formula, system, functional, remark, result
a-In₂O₃, "O atom (bonded to 3 In at 2.12 to 2.16 Å), no defects, quench #6", LAK on r2SCAN geometries, such values missed their lab check; a learned potential made the glass, ¹⁷O C_Q 3.78 MHz
a-GaZnO (Ga:Zn = 2:1), "O atom (bonded to 2 Ga; to 3 Ga without the defect; 3.73 Å from the defect) at interstitial H (charge -1; as a hydroxyl; nearest metals Zn at 2.3 Å, Ga at 2.4 Å, Ga at 2.5 Å, Zn at 2.6 Å and Ga at 3.3 Å)", LAK on r2SCAN geometries, such values missed their lab check; a learned potential made the glass; it may ionize in a larger cell; metals trap two of the electrons, ¹⁷O C_Q 5.86 MHz
a-InZnO (In:Zn = 1:3), "O atom (bonded to 1 In and 3 Zn; 3.05 Å from the defect) at an O vacancy (charge 0; the missing O was bonded to 2 In and 1 Zn; nearest metals In at 2.0 Å, In at 2.1 Å, Zn at 2.6 Å, Zn at 2.8 Å and Zn at 3.4 Å)", HSE06 on r2SCAN geometries, "such values missed their lab check; a learned potential made the glass; it may ionize in a larger cell; the sign means little, as η is near 1", ¹⁷O C_Q 1.78 MHz
a-InGaZnO (In:Ga:Zn = 10:1:1), "O atom (bonded to 3 In; 3.95 Å from the defect) at interstitial H (charge -1; as a hydroxyl; nearest metals Ga at 2.7 Å, Zn at 2.7 Å, In at 2.8 Å, In at 3.0 Å and In at 3.2 Å)", LAK on r2SCAN geometries, "such values missed their lab check; a learned potential made the glass; it may ionize in a larger cell; metals trap two of the electrons, and in HSE06 such forms are almost never as stable as charge +1; includes a lasting rearrangement of the glass", ¹⁷O C_Q 4.21 MHz
a-InGaO (In:Ga = 1:5), "O atom (bonded to 2 Ga; 1.78 Å from the defect) at interstitial H (charge +1; as a hydroxyl; nearest metals Ga at 2.5 Å, Ga at 2.6 Å, In at 2.8 Å, Ga at 2.8 Å and In at 2.9 Å)", LAK on r2SCAN geometries, such values missed their lab check; a learned potential made the glass, ¹⁷O C_Q -4.27 MHz
a-InGaZnO (In:Ga:Zn = 2:3:1), "O atom (bonded to 2 In, 1 Ga and 1 Zn; 3.91 Å from the defect) at an O vacancy (charge +2; the missing O was bonded to 1 In and 2 Ga; nearest metals Ga at 1.9 Å, In at 2.0 Å, Ga at 2.2 Å, In at 2.9 Å and Ga at 3.6 Å)", DFT-r2SCAN, such values missed their lab check; a learned potential made the glass; includes a lasting rearrangement of the glass, ¹⁷O C_Q 3.10 MHz; asymmetry parameter of the nuclear quadrupole interaction 0.22
a-InZnO (In:Zn = 2:1), "O atom (neighbours Zn at 1.93 Å (which has 4 O), Zn at 2.07 Å (3 O), In at 2.16 Å (6 O), In at 2.41 Å (6 O); 3.54 Å from the defect) at an O vacancy (charge 0; the missing O was bonded to 1 In and 2 Zn; nearest metals Zn at 1.7 Å, In at 1.8 Å, Zn at 2.4 Å, In at 3.5 Å and In at 3.5 Å)", HSE06 on r2SCAN geometries, such values missed their lab check; a learned potential made the glass; includes a lasting rearrangement of the glass, ¹⁷O C_Q -1.48 MHz; asymmetry parameter of the nuclear quadrupole interaction 0.10
amorphous In-Ga oxide (In:Ga = 2:1), "O atom (bonded to 3 In at 2.08 to 2.13 Å), defect-free, quenched sample 4", LAK on r2SCAN geometries, such values missed their lab check; a learned potential made the glass, ¹⁷O C_Q 3.26 MHz
a-InGaZnO (In:Ga:Zn = 2:1:1), "O atom (bonded to 1 In and 2 Ga; 3.27 Å from the defect) at interstitial H (charge -1; as a hydroxyl; nearest metals Ga at 2.4 Å, In at 2.5 Å, Ga at 2.7 Å, Zn at 2.7 Å and In at 2.7 Å)", DFT-r2SCAN, "such values missed their lab check; a learned potential made the glass; metals trap two of the electrons, and in HSE06 such forms are almost never as stable as charge +1; includes a lasting rearrangement of the glass", ¹⁷O C_Q 4.14 MHz; asymmetry parameter of the nuclear quadrupole interaction 0.59
a-InGaZnO (In:Ga:Zn = 3:2:1), "O atom (bonded to 2 In, 1 Ga and 1 Zn at 1.94 to 2.20 Å), no defects, quench #3", r2SCAN with semicore states, such values missed their lab check; a learned potential made the glass, ¹⁷O C_Q -2.71 MHz
a-InGaZnO (In:Ga:Zn = 1:3:6), "O atom (bonded to 1 In, 1 Ga and 2 Zn; 2.34 Å from the defect) at an O vacancy holding one H (charge +1; as H on metal; the missing O was bonded to 1 Ga and 3 Zn; nearest metals Zn at 1.6 Å, Ga at 2.3 Å, Zn at 2.5 Å, Ga at 3.0 Å and Zn at 3.2 Å)", LAK on r2SCAN geometries, "such values missed their lab check; a learned potential made the glass; the sign means little, as η is near 1", ¹⁷O C_Q -2.26 MHz
a-InGaZnO (In:Ga:Zn = 5:1:3), "O atom (bonded to 2 In and 1 Ga at 1.82 to 2.19 Å), no defects, quench #5", LAK on r2SCAN geometries, such values missed their lab check; a learned potential made the glass, ¹⁷O C_Q 2.61 MHz
amorphous In-Ga-Zn oxide (In:Ga:Zn = 3:1:1), "O atom (of a hydroxyl; neighbours Zn at 1.96 Å (which has 4 O), Zn at 2.06 Å (4 O), In at 2.22 Å (6 O); H at 0.984 Å; 0.98 Å from the defect) at interstitial H (charge +1; as a hydroxyl; nearest metals Zn at 2.4 Å, Zn at 2.4 Å, In at 2.7 Å, In at 2.9 Å and Ga at 3.0 Å)", LAK on r2SCAN geometries, such values missed their lab check; a learned potential made the glass, ¹⁷O C_Q -5.18 MHz; asymmetry parameter of the nuclear quadrupole interaction 0.31
amorphous In-Ga-Zn oxide (In:Ga:Zn = 4:1:1), "O atom (bonded to 4 In; 2.72 Å from the defect) at an O vacancy holding one H (charge -1; as H on metal; the missing O was bonded to 3 In; nearest metals In at 1.4 Å, In at 2.2 Å, In at 2.6 Å, In at 3.6 Å and Ga at 3.8 Å)", DFT-r2SCAN, "such values missed their lab check; a learned potential made the glass; metals trap two of the electrons, and in HSE06 such forms are almost never as stable as charge +1; includes a lasting rearrangement of the glass", ¹⁷O C_Q -2.37 MHz; asymmetry parameter of the nuclear quadrupole interaction 0.61
a-InGaZnO (In:Ga:Zn = 2:1:3), "O atom (bonded to 2 In and 2 Zn; 3.18 Å from the defect) at an O vacancy holding one H (charge -1; as H on metal; the missing O was bonded to 1 Ga and 3 Zn; nearest metals Ga at 1.8 Å, Zn at 1.9 Å, Zn at 2.5 Å, Zn at 2.9 Å and Zn at 3.3 Å)", DFT-r2SCAN, "such values missed their lab check; a learned potential made the glass; it may ionize in a larger cell; metals trap two of the electrons, and in HSE06 such forms are almost never as stable as charge +1", ¹⁷O C_Q 1.52 MHz; asymmetry parameter of the nuclear quadrupole interaction 0.55
a-InGaZnO (In:Ga:Zn = 1:2:1), "O atom (bonded to 1 In and 2 Ga; 2.82 Å from the defect) at an O vacancy holding one H (charge -1; as H on metal; the missing O was bonded to 1 In, 1 Ga and 1 Zn; nearest metals Zn at 1.7 Å, Ga at 1.9 Å, In at 2.6 Å, Ga at 3.0 Å and Ga at 3.4 Å)", DFT-r2SCAN, "such values missed their lab check; a learned potential made the glass; it may ionize in a larger cell; metals trap two of the electrons, and in HSE06 such forms are almost never as stable as charge +1", ¹⁷O C_Q 5.31 MHz; asymmetry parameter of the nuclear quadrupole interaction 0.51
a-InZnO (In:Zn = 1:5), "O atom (bonded to 1 In and 3 Zn at 1.89 to 2.23 Å), no defects, quench #6", r2SCAN with semicore states, such values missed their lab check; a learned potential made the glass, ¹⁷O C_Q 5.00 MHz
a-InGaZnO (In:Ga:Zn = 5:1:6), "O atom (bonded to 1 In and 3 Zn; 3.14 Å from the defect) (the lower in coupling of 2 such) at an O vacancy (charge 0; the missing O was bonded to 1 In, 1 Ga and 2 Zn; nearest metals Ga at 1.4 Å, Zn at 1.6 Å, Zn at 1.7 Å, In at 2.7 Å and Zn at 3.3 Å)", DFT-r2SCAN, such values missed their lab check; a learned potential made the glass, ¹⁷O C_Q -2.74 MHz; asymmetry parameter of the nuclear quadrupole interaction 0.40
a-InGaO (In:Ga = 1:1), "O atom (bonded to 2 In and 1 Ga; 3.06 Å from the defect) at an O vacancy with one H 3.2 Å away (charge -1; as H on metal; the missing O was bonded to 1 In and 2 Ga; the metals nearest to the vacant site are In at 1.7 Å, Ga at 1.7 Å, Ga at 2.2 Å, Ga at 2.6 Å and Ga at 3.5 Å)", HSE06 on r2SCAN geometries, "such values missed their lab check; a learned potential made the glass; metals trap two of the electrons, and in HSE06 such forms are almost never as stable as charge +1; includes a lasting rearrangement of the glass", ¹⁷O C_Q 5.67 MHz
a-InGaZnO₄, "O atom (bonded to 1 In, 1 Ga and 1 Zn; 1.73 Å from the defect) at an O vacancy holding two H (charge 0; as one H on metal and a hydroxyl; the missing O was bonded to 3 In; nearest metals In at 2.0 Å, In at 2.2 Å, In at 2.3 Å, Zn at 3.0 Å and In at 3.2 Å)", DFT-r2SCAN, "such values missed their lab check; a learned potential made the glass; includes a lasting rearrangement of the glass; the sign means little, as η is near 1", ¹⁷O C_Q 3.64 MHz; asymmetry parameter of the nuclear quadrupole interaction 0.97
a-InGaZnO (In:Ga:Zn = 1:3:2), "O atom (bonded to 1 In, 1 Ga and 1 Zn; to 1 In and 2 Zn without the defect; 3.52 Å from the defect) at interstitial H (charge -1; as a hydroxyl; nearest metals Zn at 2.3 Å, Zn at 2.4 Å, Ga at 2.6 Å, In at 2.6 Å and In at 3.0 Å)", HSE06 on r2SCAN geometries, "such values missed their lab check; a learned potential made the glass; metals trap two of the electrons, and in HSE06 such forms are almost never as stable as charge +1", ¹⁷O C_Q 3.70 MHz
a-InGaO (In:Ga = 3:1), "O atom (bonded to 2 In and 2 Ga; 2.99 Å from the defect) at an O vacancy holding two H (charge 0; as two H on metals; the missing O was bonded to 2 In and 2 Ga; nearest metals Ga at 1.8 Å, In at 2.3 Å, Ga at 2.5 Å, In at 2.6 Å and Ga at 3.5 Å)", HSE06 on r2SCAN geometries, such values missed their lab check; a learned potential made the glass, ¹⁷O C_Q 3.25 MHz
a-InGaZnO (In:Ga:Zn = 1:1:2), "O atom (bonded to 2 In and 1 Ga at 1.85 to 2.11 Å), no defects, quench #7", r2SCAN with semicore states, such values missed their lab check; a learned potential made the glass, ¹⁷O C_Q 5.27 MHz
amorphous Ga-Zn oxide (Ga:Zn = 1:1), "O atom (bonded to 1 Ga and 3 Zn; 3.00 Å from the defect) at an O vacancy holding one H (charge -1; as H on metal; the missing O was bonded to 2 Ga and 1 Zn; nearest metals Zn at 1.7 Å, Ga at 1.7 Å, Ga at 2.1 Å, Zn at 3.4 Å and Ga at 3.5 Å)", HSE06 on r2SCAN geometries, such values missed their lab check; a learned potential made the glass; metals trap two of the electrons, ¹⁷O C_Q 3.02 MHz
amorphous Ga-Zn oxide (Ga:Zn = 1:2), "O atom (bonded to 4 Zn; 3.63 Å from the defect) at an O vacancy holding two H (charge 0; as two H on metals; the missing O was bonded to 4 Zn; nearest metals Zn at 1.6 Å, Zn at 1.8 Å, Zn at 2.3 Å, Zn at 2.6 Å and Zn at 3.4 Å)", LAK on r2SCAN geometries, such values missed their lab check; a learned potential made the glass, ¹⁷O C_Q 2.85 MHz
amorphous In-Ga-Zn oxide (In:Ga:Zn = 1:4:1), "O atom (bonded to 1 In and 2 Ga; 2.84 Å from the defect) at interstitial H (charge -1; as a hydroxyl; nearest metals Ga at 2.4 Å, Ga at 2.7 Å, In at 2.8 Å, In at 3.0 Å and Ga at 3.1 Å)", LAK on r2SCAN geometries, "such values missed their lab check; a learned potential made the glass; metals trap two of the electrons, and in HSE06 such forms are almost never as stable as charge +1", ¹⁷O C_Q 3.88 MHz
a-InGaZnO (In:Ga:Zn = 2:1:2), "O atom (bonded to 2 In, 1 Ga and 1 Zn at 1.94 to 2.18 Å), no defects, quench #6", r2SCAN with semicore states, such values missed their lab check; a learned potential made the glass, ¹⁷O C_Q -1.99 MHz
a-InGaO (In:Ga = 1:2), "O atom (bonded to 1 In and 2 Ga; 2.52 Å from the defect) at an O vacancy holding one H (charge -1; as H on metal; the missing O was bonded to 1 In and 3 Ga; nearest metals Ga at 1.4 Å, Ga at 2.0 Å, Ga at 2.3 Å, In at 3.1 Å and Ga at 3.3 Å)", DFT-r2SCAN, "such values missed their lab check; a learned potential made the glass; metals trap two of the electrons, and in HSE06 such forms are almost never as stable as charge +1", ¹⁷O C_Q 4.91 MHz; asymmetry parameter of the nuclear quadrupole interaction 0.71
amorphous Ga-Zn oxide (Ga:Zn = 5:1), "O atom (bonded to 2 Ga and 1 Zn; 2.91 Å from the defect) at an O vacancy with one H 2.2 Å away (charge -1; as H on metal; the missing O was bonded to 2 Ga and 1 Zn; the metals nearest to the vacant site are Ga at 1.4 Å, Ga at 1.6 Å, Zn at 2.4 Å, Ga at 2.7 Å and Zn at 3.1 Å)", DFT-r2SCAN, such values missed their lab check; a learned potential made the glass; metals trap two of the electrons, ¹⁷O C_Q 5.00 MHz; asymmetry parameter of the nuclear quadrupole interaction 0.74
a-InZnO (In:Zn = 5:1), "O atom (bonded to 3 In at 2.09 to 2.15 Å), no defects, quench #4", r2SCAN with semicore states, such values missed their lab check; a learned potential made the glass, ¹⁷O C_Q 5.35 MHz
a-InZnO (In:Zn = 1:1), "O atom (bonded to 1 In and 3 Zn at 1.93 to 2.11 Å) (the lower in coupling of 2 such), no defects, quench #5", LAK on r2SCAN geometries, such values missed their lab check; a learned potential made the glass, ¹⁷O C_Q -1.54 MHz
amorphous In-Ga-Zn oxide (In:Ga:Zn = 1:1:4), "O atom (bonded to 1 In and 3 Zn; 3.04 Å from the defect) at an O vacancy with one H 2.9 Å away (charge -1; as H on metal; the missing O was bonded to 4 Zn; the metals nearest to the vacant site are Zn at 1.1 Å, Zn at 1.6 Å, Zn at 2.2 Å, Zn at 3.2 Å and Zn at 3.3 Å)", HSE06 on r2SCAN geometries, "such values missed their lab check; a learned potential made the glass; metals trap two of the electrons, and in HSE06 such forms are almost never as stable as charge +1; includes a lasting rearrangement of the glass", ¹⁷O C_Q 2.66 MHz